Calculated properties

With DFT-r2SCAN, we obtain for Sr2Ag4ZnIn3 in P-4m2 an In 5p electron count per atom (filled states) of 2.8 and a band center ε_5p − EF of occupied In states of -2.09 eV. With r2SCAN+rVV10, we obtain for Cs2CoFeS4 in Fddd a S 3p electron count per atom (filled states) of 4.9 and a band center ε_3p − EF of occupied S states of -2.93 eV.